| Compound | Space group | System | Method | Remark | Result |
|---|---|---|---|---|---|
| zinc-blende GaAs | F-43m | Ga on As's site next to a vacancy of As, charge +2, spin 1/2, about Cs symmetry, nucleus: As with 4 Ga at 2.44 to 2.47 Å, 3.99 Å from the atom with the most spin, mean of 2 alike | PBEsol on HSE06 geometries | probably depends on the cell's size | ⁷⁵As NQCC 14.6 MHz; net unpaired spin inside the atomic Voronoi polyhedron 0.062 electrons |
| α-cristobalite SiO₂(101) with 4.9 F atoms per nm² | - | etch step (*O)SiF3 + Cl(g) → *O• + SiClF3(g) (Cl• breaking the last Si-O back bond, from the Si side; once the site has reacted with 2 HF), 1.63 nm^2 surface supercell | HSE06-D3(BJ)//r²SCAN+rVV10 with a CCSD(T) cluster correction | this method missed its lab check on barriers; semilocal DFT tends to lower or remove radicals' barriers; without the halogen atom's spin-orbit coupling | energy of the transition state relative to the isolated reactants 1.89 eV |
| wurtzite GaN | P63mc | Ru on Ga's site, charge 0, spin 1/2, about Cs symmetry, nucleus: Ga with 4 N at 1.94 to 1.95 Å, 3.24 Å from the atom with the most spin, mean of 2 alike | HSE06 | the isotropic part lacks core polarization | ⁶⁹Ga isotropic hyperfine coupling 56.5 MHz; ⁶⁹Ga anisotropic hyperfine parameter b (A∥ = a + 2b) 2.26 MHz |
| the aqueous oxidation of the Si-Ge bond of Si(GeH3)2(OH)-GeH3 (a cluster model of SiGe) by H2O2 with NH3 | - | 3 further explicit waters, etchant at 1 mol/L, its parts already together, multistep oxidation | ωB97M-V/SMD//B3LYP-D4 | this method missed its lab check | electronic energy change on forming the reactant complex from the isolated reactants -47.1 kJ/mol; ΔE_elec of TS1 (Si-O formation) vs. separated reactants -6.4 kJ/mol; electronic energy change on forming the intermediate adduct from the isolated reactants -43.5 kJ/mol; electronic energy of the second transition state relative to the separated reactants, Ge-O forms, Si-Ge breaks, O-O breaks and H transfer -17.4 kJ/mol; electronic energy of the post-reaction complex with respect to the separated reactants -498.2 kJ/mol |
| N on O's site near the interface of amorphous Al2O3 on amorphous InGaZnO4 | - | 2.6 Å into the amorphous Al2O3 from interface 2, at a site bonded to 2 Al | HSE06 | one site in one model; includes a wider rearrangement of the stack; not converged with the cell's size; an unsure charge correction; its depth differs with its charge; this method missed its lab check; includes rebonding | configuration coordinate displacement ΔQ for the +5/+4 transition 8.2 amu^½ Å |
| amorphous oxide with a metal composition of In:Ga:Zn = 10:1:1 | - | O atom (bonded to 4 In; 3.72 Å from the defect) at interstitial H (charge -1; as H on metal; nearest metals Ga at 1.6 Å, In at 2.9 Å, In at 3.1 Å, Zn at 3.2 Å and In at 3.3 Å) | r2SCAN | not checked against measurements; a learned potential made the glass; the structure isn't a minimum in HSE06; usually not the lowest form at this charge; without the cell's charged background, about 0.2 eV higher per unit of positive charge; with the core hole its sign may differ | initial-state O 1s core-level binding energy shift relative to the O average in the defect-free film 0.21 eV; initial-state oxygen 1s core-electron binding energy minus that of the same atom without the defect 0.07 eV |
| gas-phase oxidative addition MoHCp(CO)2 + N2H4 → MoH(NH2)2Cp(CO)2 | - | - | r²SCAN-D4 on a saddle from the learned potential OrbMol-v2 | not checked against measurements; DFT didn't confirm this saddle | relative electronic energy ΔE of the singlet TS (separated reactants as zero) 66.4 kJ/mol |
| an extra S atom in amorphous Ta36Si14N50 | - | mean over cells, most stable site half filled in equilibrium with ideal triplet S2 gas | PBEsol on rescaled r²SCAN geometries | not checked against measurements; a most stable site has a host atom moved to another place, and a lower one may have been missed; a cell of the glass isn't fully settled; a learned potential made the glass | gas pressure at 25 °C as log₁₀(p/bar) -57.1; gas pressure at 100 °C as log₁₀(p/bar) -43.6; gas pressure at 400 °C as log₁₀(p/bar) -19.7 |
| cobalt diffusing through bulk ruthenium | - | - | r2SCAN | this method missed its lab check | E(substitutional Co) − E(most stable Co state there) 0.00 eV; energy of the Co–vacancy pair on the Ru lattice sites above the Co ground-state configuration there 2.76 eV |
| bare InP(110) | - | etch step *PH + HCl(g) → Cl (on 1 In) + *PH-H (HCl splitting its H-Cl bond; once the site has reacted with 1 HCl), 1.47 nm² cell | HSE06-D3(BJ)//r²SCAN+rVV10 | its k-points omit Γ, so the gap may be too wide | calculated electronic band gap of the thin slab prior to the step, with surface states included 2.28 eV; position of the slab's highest filled level prior to reaction, with the vacuum level set to zero -6.17 eV; slab conduction band minimum (CBM) including surface states, relative to vacuum, before reaction -3.88 eV; calculated Eg of the thin slab at the TS, surface states included 2.30 eV; calculated E_gap (thin slab, incl. surface states, products adsorbed) 2.30 eV |
| amorphous oxide with a metal composition of In:Ga:Zn = 2:3:1 | - | In atom (neighbours O at 2.18, 2.21, 2.23, 2.29 and 2.43 Å; H at 1.72 Å; nearest metal Ga at 3.04 Å; 1.72 Å from the defect) at interstitial H (charge -1; as H on metal; nearest metals In at 1.7 Å, In at 3.0 Å, Ga at 3.1 Å, Ga at 3.3 Å and Ga at 3.6 Å) | LAK on r²SCAN geometries | such values missed their lab check, which had only other elements; a learned potential made the glass; usually not the lowest form at this charge | C_Q(¹¹⁵In) -403 MHz; electric-field-gradient (EFG) asymmetry η 0.17 |
| elementary reaction ZrI₄(ads) + AlCl₂(ads) → AlCl₂I(ads) + ZrI₃(ads) on the Al-terminated (110) surface of ZrAl₃ (D0_23) | - | - | optB88-vdW//rev-vdW-DF2 | this method puts whole depositions too far uphill | ΔE_rxn (species adsorbed separately) 0.19 eV |
| amorphous InGaO_x (In/Ga = 1/1) | - | In atom (bonded to 6 O; 2.78 Å from the defect) at interstitial H (charge -1; as a hydroxyl; nearest metals In at 2.4 Å, Ga at 2.6 Å, In at 2.8 Å, Ga at 3.1 Å and Ga at 3.3 Å) | r2SCAN | not checked against measurements; a learned potential made the glass; metals trap two of the electrons, and in HSE06 such forms are almost never as stable as charge +1; without the cell's charged background, about 0.2 eV higher per unit of positive charge; with the core hole its sign may differ | initial-state In 1s core-level binding energy shift relative to the In average in the defect-free film -0.18 eV; initial-state indium 1s core-electron binding energy minus that of the same atom without the defect 0.13 eV |
| alpha-Al₂O₃ | - | Zn_{Al}-Zn_{Al} complex, charge +1, spin 3/2, about C1 symmetry, nucleus: O with 3 Al at 1.89 to 1.98 Å and 1 Zn at 2.09 Å, 2.57 Å from the atom with the most spin | HSE06 | the ground state is unsure | ¹⁷O Fermi contact term -10.7 MHz; uniaxial hyperfine constant b of the oxygen-17 nucleus (A∥ = a + 2b) -16.7 MHz; ¹⁷O nuclear quadrupole coupling e²Qq/h -5.33 MHz; EFG asymmetry (Vxx − Vyy)/Vzz 0.51; net unpaired spin inside the atomic Voronoi polyhedron 0.304 electrons; s-orbital spin population in the atom's PAW sphere 0.006 electrons |
| amorphous InGaO_x (In/Ga = 1/2) | - | O atom (bonded to 1 In and 2 Ga; to 2 In and 2 Ga without the defect; 2.51 Å from the defect) at an O vacancy (charge +2; the missing O was bonded to 1 In and 2 Ga; nearest metals Ga at 2.4 Å, In at 2.5 Å, Ga at 2.5 Å, In at 3.1 Å and Ga at 3.6 Å) | r2SCAN | not checked against measurements; a learned potential made the glass; includes a lasting rearrangement of the glass; without the cell's charged background, about 0.2 eV higher per unit of positive charge; with the core hole its sign may differ | initial-state O 1s core-level binding energy shift relative to the O average in the defect-free film 0.88 eV; initial-state oxygen 1s core-electron binding energy minus that of the same atom without the defect 0.77 eV |
| aqueous conversion of [Cu(HO2)(H2O2)(O2)(H2O)] (square planar, triplet, ligand bound by 2 O and 1 OH, protonated at O ×2 and coordinated O) to [Cu(HO2)(H2O2)(O2)(H2O)] (square pyramidal, triplet, ligand bound by 3 O and 1 OH, protonated at O ×2 and coordinated O) | - | ligand, in any protonation state: peroxide | ωB97M-V/SMD//B3LYP-D4 with no outer waters | not checked against measurements; a ligand is largely a radical, so the oxidation state is only formal | standard free energy change ΔG° at 25 °C -11.6 kJ/mol |
| gas-phase reaction BCl₂CH₃ + HCl → BCl₃ + CH₄ | - | - | PBE0-D3(BJ)//ωB97X-D3(BJ) | the same calculation in ωB97M-V missed its lab check on activation energies | enthalpic barrier at 298 K from infinitely separated reactants along the singlet reaction path 109.4 kJ/mol |
| wurtzite ZnO | P63mc | Mn on Zn's site, neutral, 5 unpaired electrons | HSE06 | - | Mn self-force constant along the softest principal axis 10.2 eV/Å²; on-site IFC of Mn (intermediate axis) 11.4 eV/Å²; maximum principal value of the onsite force-constant tensor Φii of the manganese atom 11.4 eV/Å² |
| the aqueous cleavage of the Si-H bond of Si(SiH3)3-H (a cluster model of silicon) by HF | - | 4 further explicit waters, etchant at 1 mol/L, associative path | ωB97M-V/C-PCM//B3LYP-D4 | this method missed its lab check | ΔG‡ at 25 °C (maximum rise in G from the reactants or any prior minimum) 103.3 kJ/mol; log10 of the reaction rate per bond in 1/s from the Eyring equation at 25 °C with 1 M etchant -5.3 |
| rutile TiO₂ | P4₂/mnm | Mg_{Ti}-V_{O} complex, charge -1, spin 1/2, about C1 symmetry, nucleus: O with 3 Ti at 1.88 to 2.05 Å, 2.05 Å from the atom with the most spin, mean of 2 alike | DD-PBE0 on HSE06 geometries | - | ¹⁷O Fermi contact term 4.70 MHz; uniaxial hyperfine constant b of the oxygen-17 nucleus (A∥ = a + 2b) -2.10 MHz; ¹⁷O nuclear quadrupole coupling e²Qq/h 1.29 MHz; net unpaired spin inside the atomic Voronoi polyhedron 0.013 electrons |
| bare Ir(111) | - | band of the torsion of CH3 bonded to N (4 modes per cell) at the reacting site after the step Hf(NMe2)4 → Hf(NMe2)3* + NMe2*, 1.0 nm² cell | r²SCAN+rVV10 | such values missed their lab check in r2SCAN+rVV10; the product may have lower forms | minimum harmonic wavenumber among the band's modes 307 1/cm; upper end of the band's harmonic frequency range 357 1/cm |
| amorphous InGaZnO₄ (quenching rate = 270 K/ps) with one O atom replaced by F | - | - | r2SCAN | a learned potential made the glass; not checked against measurements; the sites that gave a value needn't be typical | standard deviation σ of the site-resolved reaction energies for filling oxygen vacancies of charge +2 from ½F₂ to give defects of charge +1 with the Fermi level at the bottom of the conduction band 0.57 eV |
| HfO₂/SiO₂ bilayer on (110) silicon | - | O atom (bonded to 3 Hf at 2.01 to 2.21 Å; 2.9 Å from the defect's centre; 2.9 Å into the amorphous HfO2 from the SiO2/HfO2 interface nearest the channel's upper face) at an O vacancy (charge 0; 3.5 Å into the amorphous HfO2 from the SiO2/HfO2 interface nearest the channel's upper face) in a stack | r²SCAN ΔSCF on HSE06 geometries | atoms' shifts narrowly missed their lab check; one small model of the interface; not converged with the cell's size | O 1s core-level shift relative to the same atom in the defect-free structure -0.16 eV |
| Ge(100)-(2×1) with coadsorbed SH and H (one pair per dimer, all SH along one edge of the dimer row) | - | band of the S-H stretch of SH bonded to Ge (one mode per cell), supercell cross-section 1.3 nm² | r²SCAN+rVV10 | not checked against measurements | surface-normal component of the infrared intensity per cell 0.0 km/mol |